Computed values

| crystal | symmetry | method | result |
|---|---|---|---|
| CsEuO₈W₂ | C2/c, #15 | r²SCAN | mean Bader charge (Cs) 0.88 e; mean Bader charge (Eu) 2.21 e; mean Bader charge (W) 3.07 e; mean Bader charge (O) -1.15 e |
| CdGeO₈P₂ | C2/m, #12 | r²SCAN | mean Bader charge (Cd) 1.48 e; mean Bader charge (Ge) 2.68 e; mean Bader charge (P) 3.89 e; mean Bader charge (O) -1.49 e |